First-principles data

La1 O6 Rb1 V2 (space group Fm-3m, cubic) by LDA (remark: doubtful: it includes the strain energy of another functional's geometry) -> energy of formation -2.91 eV per atom
C6H14O5 (space group C2, monoclinic), 3 GPa by r2SCAN+D3(BJ) -> lattice constant a 10.35 Å, lattice constant b 7.076 Å, lattice constant c 4.789 Å, density 1.646 g/cm³, mean distance to the nearest neighbour 1.049 Å
Ag2 Cu1 P1 S4 (space group Fmm2, orthorhombic) by MACE-MPA-0 (machine-learned potential) -> energy relative to the I-4 order 30.42 meV/atom
I3 Sn1 (space group R-3, rhombohedral) by rev-vdW-DF2 -> computed smallest direct gap 1.461 eV
Bi1 Nb1 O6 Pb2 (space group C2/m, monoclinic) by PBEsol -> lowest optical phonon at the zone centre (negative if imaginary) -66.82 cm⁻¹
Cu3 Ti1 (space group Pm-3m, cubic), in the unit cell of TiPd3 by r2SCAN+rVV10 -> computed band gap 0.00 eV
zinc silicon phosphide (ZnSiP2) (space group Pna21, orthorhombic), -0.75% [100] uniaxial strain by HSE06 -> lattice constant a 6.418 Å, lattice constant b 7.615 Å, lattice constant c 6.214 Å, density 3.399 g/cm³, mean distance to the nearest neighbour 2.269 Å, shortest distance from Si to its first shell of neighbours 2.232 Å [experimental value: unstrained ZnSiP2 (I-42d): density 3.39 g/cm³ (X-ray)]
Cu2 Ni3 (space group R-3m, rhombohedral) by PBEsol -> energy of formation 0.01 eV per atom
MgMn3Se2Te2 (space group P3m1) by vdW-DF2 -> largest spin moment on one atom 4.607 μB
Zr2SeS (space group P21/m) by r2SCAN -> density of states within about 0.4 eV of the Fermi level 0.547 states/eV per atom
ordered GaP0.2As0.6Sb0.2 (space group Imm2, orthorhombic) by r2SCAN -> longitudinal speed of sound in a polycrystal 5.042 km/s, transverse speed of sound in a polycrystal 2.978 km/s, elastic Debye temperature 343.7 K
UAgSb2 (space group P4/nmm) by BEEF-vdW -> density of states within about 0.2 eV of the Fermi level 1.484 states/eV per atom, spin polarisation near the Fermi level 89.74 %, largest spin moment on one atom 2.516 μB